Calculated properties

Formula & System & Method & Remark & ¹⁷O quadrupole coupling constant (C_Q) [MHz] \\
\hline
amorphous InGaZnO4 of low density (5.53 g/cm³) & O atom (bonded to 2 In, 1 Ga and 1 Zn; 3.68 Å from the defect) at interstitial H (charge -1; as a hydroxyl; nearest metals In at 2.6 Å, Ga at 2.6 Å, Ga at 3.1 Å, In at 3.3 Å and Ga at 3.4 Å) & LAK on r2SCAN geometries & such values missed their lab check; a learned potential made the glass; metals trap two of the electrons, and in HSE06 such forms are almost never as stable as charge +1 & -2.25 \\